Calculated properties

the study of a defect (r2SCAN, against HSE06's band edges, with one trapped carrier's self-interaction removed) run on WLu₆O₁₂ in R-3, #148, Li interstitial finished: defect formation energy at mid-gap under the most favorable growth conditions = -0.34 eV, E_f(Li_i) at EF = E_VBM + Eg/2 with μ_Li at its elemental value = -1.98 eV
the study of a defect (r2SCAN+rVV10, against HSE06's band edges) run on SrBaC₃ in Cm, #8, N substituting for C finished: defect formation energy at mid-gap under the most favorable growth conditions = -0.12 eV
the study of a defect (r2SCAN, against HSE06's band edges) run on double perovskite MgLa₂GeO₆, Au interstitial finished: defect formation energy at mid-gap under the most favorable growth conditions = 7.83 eV, E_f(Au_i) at EF = E_VBM + Eg/2 with μ_Au at its elemental value = 7.83 eV
the study of a defect (r2SCAN, against HSE06's band edges) run on TiNa₈Sb₄ in Fd-3m, #227, H interstitial finished: defect formation energy at mid-gap under the most favorable growth conditions = 1.14 eV